DFT results

| Compound | Space group | System | Method | E$_{form}$ [eV per atom] | measured |
|---|---|---|---|---|---|
| InNb$_{3}$ | P2/m | - | r2SCAN meta-GGA | -0.02 | - |
| Na$_{3}$P | Pmmn | - | LAK | -0.41 | Na3P (Na3As type, P63/mmc): formation enthalpy = -32 kcal/mol |
| CuNiS$_{4}$Y | P2$_{1}$/m | - | r²SCAN+rVV10 | -1.07 | - |
| BHf$_{4}$Ni | C2/m | - | r2SCAN meta-GGA | -0.41 | - |
| As$_{2}$CuFeMg | P3m1 | - | r2SCAN meta-GGA | -0.24 | - |
| Pd$_{3}$S$_{2}$ | R32 | - | r2SCAN meta-GGA | -0.28 | - |
| HfP$_{2}$Se$_{7}$ | P1 | - | r²SCAN+rVV10 | -0.47 | - |
| Co$_{3}$Ni$_{4}$Pt | P4/mmm | - | DFT-LDA | 0.00 | - |
| GeO$_{6}$RuTi | P2$_{1}$/c | - | r²SCAN+U | -2.10 | - |
| GeV$_{8}$W | R$\bar{3}$m | no spin | r2SCAN meta-GGA | -0.14 | - |
| AlPO4 | Pnma | - | r2SCAN meta-GGA | -2.80 | AlPO4 (hexagonal, P3121): formation enthalpy = -1734 kJ/mol (298.15 K) |
| CdI$_{2}$O | P2$_{1}$/c | - | r²SCAN+rVV10 | -0.65 | - |
| Cu$_{2}$O$_{4}$Si | P4$_{2}$/nnm | - | r²SCAN+U+rVV10 | -1.69 | - |
| MoN$_{4}$Ti$_{2}$ | Cm | - | r2SCAN meta-GGA | -1.31 | - |
| BiLa$_{2}$S | R$\bar{3}$m | - | r2SCAN meta-GGA | -1.80 | - |
| Mn2NiCu | I4/mmm | - | OFR2 | -0.06 | - |
| Fe6CoRh4Ga | Pmmm | - | r2SCAN meta-GGA | -0.26 | - |
| InN$_{6}$Ta$_{3}$ | Pbcm | - | r2SCAN meta-GGA | -0.75 | - |
| FeHf$_{2}$Nb | P$\bar{3}$m1 | - | r2SCAN meta-GGA | -0.05 | - |
| Mg$_{3}$Mo | P4/nmm | - | r2SCAN meta-GGA | 0.04 | - |
| Cu$_{5}$O$_{4}$Ru | P2$_{1}$/m | - | r2SCAN meta-GGA | -0.61 | - |
| CNNb$_{2}$ | R$\bar{3}$m | - | r2SCAN meta-GGA | -0.91 | - |
| N$_{6}$Sc$_{5}$Y | C2/m | - | r2SCAN meta-GGA | -2.10 | - |
| PtAl4Ge5 | Cmcm | - | r2SCAN meta-GGA | -0.29 | - |
| Zr3BN5 | P3 | - | r2SCAN meta-GGA | -1.51 | - |
| spinel-type BeN$_{4}$P$_{2}$ | - | - | HSE06 hybrid DFT | -0.55 | - |
| O$_{6}$RuV$_{2}$ | P2$_{1}$ | - | r²SCAN+U | -2.07 | - |
| Na$_{2}$SnZn | P6$_{3}$/mmc | - | r²SCAN+rVV10 | -0.23 | - |
| AlC$_{2}$LiN$_{4}$ | Pbcn | - | r2SCAN meta-GGA | -0.65 | - |
| O$_{7}$RuTa$_{2}$ | Pnna | - | r²SCAN+rVV10 | -2.48 | - |
| Co$_{3}$NiS$_{4}$ | Cm | - | r²SCAN+rVV10 | -0.45 | - |
| Ga$_{2}$Ge$_{7}$ | R$\bar{3}$m | - | DFT (PBEsol) | 0.02 | - |